crystal  functional  breaking C–C bond length in the transition state [angstrom]  abs(ν_imag) at the TS, rigid slab [cm-1]  net atomic Bader charges summed over the adsorbate in the transition state [e]  ZPE correction to the forward barrier [eV]
CCCCC* → CCCC* + C* on Ru(10-15)  rev-vdW-DF2  1.96  420  -1.86  -0.05